[vdW-DF-C09] Cs2NbBr2I4 (I4/mmm, no. 139), Ta at the Nb position, 1 in 4 (remark: doubtful: it includes the strain energy of another functional's geometry): substitutional energy = 0.31 eV
[HSE06 hybrid DFT] TlSe-type In0.5Ga0.5Te: theoretical max. energy gap near E_F = 0.311 eV, theoretical highest occupied to lowest unoccupied eigenvalue gap = 0.311 eV
[GGA-PBEsol] Pt8In2P (Cmmm), Ga substituting for In, 1 in 6: near-Fermi-level density of states (DOS, window half-width ≈ 0.4 eV) = 0.451 states/eV per atom
[PET-OMat-S (machine-learned potential)] CoNi4Pd (P4/mmm, no. 123): volume per atom = 11.6 Å³/atom
[GGA-PBEsol] Zn3TlInSe6 (R3, no. 146): C33 = 84.02 GPa, C44 = 15.79 GPa, maximum zone-centre vibrational frequency of the computational cell = 235.2 cm^-1, mixing energy relative to Zn3In2Se6 and Zn3Tl2Se6 in the R3 structure = 0.399 meV per atom, Poisson's ratio (Voigt–Reuss–Hill average) = 0.291, longitudinal sound speed in the polycrystalline material = 3.431 km s⁻¹
[HSE06 hybrid DFT] BaSbGaS4 (P21/m, no. 11), Br at the S position (site 1 of 3), 1 in 16 (remark: doubtful): net spin magnetic moment per cell = 1 μB
[r2SCAN meta-GGA] Mg2Zn3Se4Te (R3m), (11-20) surface, 6.2 Å film: specific surface energy = 0.40 J m-2
[r2SCAN meta-GGA] MnAuAg(110) surface (I4mm, no. 107), 11.8 Å film: specific surface energy = 1.05 J m-2
[HSE06 hybrid DFT] IrSn (P-3m1), Sb substituting for Sn, 1 in 18: near-Fermi-level density of states (DOS, window half-width ≈ 0.4 eV) = 0.310 states/eV per atom
[GGA-PBEsol] Hf3MnN(110) surface (Cmcm, no. 63), 9.3 Å film: specific surface energy = 2.26 J m-2
[GGA-PBEsol] LaCrB4 (Cmmm, no. 65): enthalpy of formation = -0.49 eV atom⁻¹
[GGA-PBEsol] BaMg2Ge2(100) surface (I4/mmm, no. 139), 6.9 Å film: near-Fermi-level density of states (DOS, window half-width ≈ 0.2 eV) = 0.517 states/eV per atom